Calculated properties

## a-InGaZnO (In:Ga:Zn = 1:3:6), O atom (of a hydroxyl; neighbours Ga at 1.86 Å (which has 4 O), Zn at 1.97 Å (4 O); H at 1.018 Å; 1.02 Å from the defect) at interstitial H (charge +1; as a hydroxyl; nearest metals Ga at 2.2 Å, Zn at 2.3 Å, Zn at 2.3 Å, Zn at 2.7 Å and Zn at 2.8 Å)
LAK ΔSCF on r2SCAN geometries results
remark: a learned potential made the glass; includes a lasting rearrangement of the glass; without the cell's charged background, about 0.2 eV higher per unit of positive charge
O 1s XPS binding energy shift vs. the mean over O atoms in the defect-free film: 1.29 eV

## a-InGaO (In:Ga = 1:1), O atom (neighbours In at 2.04 Å (which has 5 O), In at 2.06 Å (6 O), In at 2.10 Å (5 O); 2.69 Å from the defect) at an O vacancy (charge 0; the missing O was bonded to 3 In and 1 Ga; nearest metals In at 1.7 Å, Ga at 1.8 Å, In at 2.2 Å, In at 2.6 Å and Ga at 3.0 Å)
HSE06 ΔSCF on r2SCAN geometries results
remark: not checked against measurements; a learned potential made the glass
O 1s XPS binding energy shift vs. the mean over O atoms in the defect-free film: -0.64 eV